Calculated properties

According to r2SCAN with HSE06 band edges, Ta on Al's site in luzonite Ga3AlAs4 (space group P-43m) (an ordered alloy) has a highest stable charge of 2 e and a lowest stable charge of 0.00 e.